MS1 gives a neutral S-on-Sn antisite in a sheet of HfSnSSe3 (24-atom cell) (remark: doubtful) an ionisation energy of 6.14 eV. r2SCAN+SOC predicts that a copper atom occupying a gold lattice site (Cu$_{\mathrm{Au}}$) in AuSr$_2$ (I4/mcm, #140) (1/8 substitution) (remark: doubtful: it includes the strain energy of another functional's geometry) has a ΔE$_{sub}$ of 1.83 eV. DFT-HSE06 gives a neutral Cd-on-Mg antisite (site 1 of 3) in Mg3Cd3S4Te2 (Pm) (48-atom cell, from the pure elements) an E$_f$ of 1.32 eV. EAM (force field) predicts that Co$_2$Fe$_3$Ni$_5$ (P3m1, #156) has a G$_{VRH}$ of 55.10 GPa, a polycrystalline Young's modulus (Hill) of 147.3 GPa, a C11 of 246.6 GPa, a C12 of 150.0 GPa, a C13 of 75.20 GPa and a C33 of 267.4 GPa. DFT-PBEsol predicts that the AuNi$_2$Pt$_3$ (110) surface (P4/mmm, #123) (thickness t = 3.9 Å) has a near-Fermi-level density of states (DOS, window half-width ≈ 0.2 eV) of 1.510 states/eV per atom, a spin polarisation of the electronic states near the Fermi level of -49.56 % and a highest spin moment of any atom of 0.859 Bohr magnetons. DFT-PBEsol predicts that Ta2Mo3 (P4/mmm) has a lowest q = 0 optical phonon frequency ν$_{opt}$ (minus sign if imaginary) of 49.92 cm⁻¹. PBEsol+U gives CsCrTe2 (R3m) a highest spin moment of any atom of 3.692 Bohr magnetons. DFT-HSE06 predicts that Sc2GaAlN4 (P2/m) has a theoretical largest spacing between adjacent energy levels near the Fermi level of 2.295 eV and a theoretical occupied-unoccupied gap of 2.295 eV. r2SCAN-L gives a silver atom occupying a zinc lattice site (Ag$_{\mathrm{Zn}}$) in WZn$_6$ (Fm-3m, #225) (1/24 substitution) (remark: doubtful: it includes the strain energy of another functional's geometry) a ΔE$_{sub}$ of 1.12 eV. DFT-HSE06 predicts that the BaSbTl (10-10) surface (P6$_3$mc, #186) (thickness t = 12.6 Å) has a theoretical VBM–CBM gap of 0.67 eV. DFT-HSE06 gives the neutral cadmium vacancy (V$_{\mathrm{Cd}}$) in Cd$_2$ORb$_2$Se$_2$ (C2/m, #12) (calculated in a cell of 28 atoms) (remark: doubtful: the moment doesn't fit the electron count, so bands are partly filled on this k-mesh) a theoretical largest spacing between adjacent energy levels near the Fermi level of 1.358 eV, a theoretical occupied-unoccupied gap of 0.000 eV, a total magnetization of the cell of 1 Bohr magnetons and a highest spin moment of any atom of 0.852 Bohr magnetons. DFT-PBEsol predicts that a rhenium atom occupying a uranium lattice site (Re$_{\mathrm{U}}$) in SbTeU (P4/nmm, #129) (1/8 substitution) (remark: doubtful) has a ΔE$_{sub}$ of 3.75 eV. SevenNet-0 (machine-learned potential) gives AlPd$_6$ (R-3, #148) a C11 of 209.6 GPa, a C12 of 143.6 GPa, a C13 of 136.8 GPa, a C33 of 227.8 GPa, a C44 of 17.49 GPa and an ω$_{max}$(Γ) of the simulation cell of 174.0 cm⁻¹. DFT-r2SCAN predicts that the (001) surface of Nb3WMo8 (Immm) (14.2 Å film) has a surface formation energy of 3.60 J/m². MS0 gives the MoTa (100) surface (C2/m, #12) (thickness t = 11.9 Å) (remark: doubtful) a near-Fermi-level density of states (DOS, window half-width ≈ 0.2 eV) of 0.725 states/eV per atom. DFT-HSE06 gives the Br$_4$Cl$_2$TeTl$_2$ (001) surface (C2/m, #12) (thickness t = 12.1 Å) a surface formation energy of 0.04 J/m². HISS predicts that Hf4Mo3 (C2/m) has a theoretical VBM–CBM gap of 0.00 eV. DFT (LDA) gives Bi substituting for Sc in rock-salt ScSe (Fm-3m) (1 in 16) (remark: doubtful: it includes the strain energy of another functional's geometry) a ΔE$_{sub}$ of 5.80 eV. DFT-r2SCAN gives WNi4 (I4/m) a near-Fermi-level density of states (DOS, window half-width ≈ 0.4 eV) of 0.966 states/eV per atom. DFT-PBEsol predicts that a nitrogen atom occupying an oxygen lattice site (N$_{\mathrm{O}}$) in GdNiO$_3$ (R-3c, #167) (8.33% N doping) has an a of 5.384 Å, a unit-cell parameter c of 12.42 Å, a doped-site bond distance d$_{avg}$, averaged over the 2 nearest neighbours of 1.819 Å and a ΔV$_{atom}$/V$_{atom}$ of 0.001 %. DFT-HSE06 gives Cu2C2N2SeS (Pm) an orientationally averaged effective hole mass (harmonic average) of 0.606 m_e. SCAN gives Mn substituting for Ru in half-Heusler VRuSb (F-43m) (1 in 8) (remark: doubtful: it includes the strain energy of another functional's geometry) a ΔE$_{sub}$ of 1.08 eV. SevenNet-l3i5+D3(BJ) (machine-learned potential) gives a neutral Se vacancy (site 2 of 2) in Cd6SSe5 (P31m) (36-atom cell, from the pure elements) an E$_f$ of 2.78 eV. DFT-HSE06 predicts that the AgAuCa$_6$ (100) surface (I4/mmm, #139) (thickness t = 10.4 Å) (remark: doubtful: it includes the strain energy of another functional's geometry) has a surface formation energy of 0.50 J/m². MACE-MPA-0+D3(BJ) (machine-learned potential) predicts that the HKO (010) surface (P2$_1$/c, #14) (thickness t = 3.9 Å) has a surface formation energy of 0.36 J/m². DFT-r2SCAN predicts that CSc$_5$ (R-3m, #166) has an a of 3.310 Å and a unit-cell parameter c of 40.93 Å. DFT-r2SCAN predicts that a sulfur atom occupying an astatine lattice site (S$_{\mathrm{At}}$) (site 1 of 2) in At$_2$FLa (R3m, #160) (1/14 substitution) (remark: doubtful: it includes the strain energy of another functional's geometry) has a ΔE$_{sub}$ of 1.51 eV. DFT-PBEsol predicts that CaN$_2$SrZn (I4mm, #107) (remark: doubtful) has an effective mass of electrons of 0.36 m_e. DFT-r2SCAN predicts that the ordered Mg$_{0.4}$Zn$_{0.6}$Se (100) surface (I-4m2, #119) (thickness t = 4.1 Å) has an ionisation energy of 6.29 eV. mBEEF predicts that the ordered CdS$_{0.2}$Se$_{0.4}$Te$_{0.4}$ (010) surface (Cm, #8) (thickness t = 8.8 Å) (remark: doubtful: it includes the strain energy of another functional's geometry) has a surface formation energy of 0.25 J/m². DFT-r2SCAN gives the CaMnOS (100) surface (Cmc2$_1$, #36) (thickness t = 5.6 Å) (remark: not the ground state) an electron affinity (EA) of 2.65 eV. OFR2 predicts that Y2GaTe (R-3m) has a near-Fermi-level density of states (DOS, window half-width ≈ 0.4 eV) of 0.480 states/eV per atom.